{"formula": "Fe2C3O9", "sg": "R3", "xc": "r2SCAN+U", "computed bandgap [eV]": 2.35}
{"formula": "CeTl3Sb2S6", "sg": "C2/m", "xc": "HSE06", "computed bandgap [eV]": 1.29}
{"formula": "Sr8Si11", "sg": "Imm2", "xc": "HSE06", "computed bandgap [eV]": 0.00}
{"formula": "Rh4Ti3As4", "sg": "Pm", "xc": "HSE06", "computed bandgap [eV]": 0.00}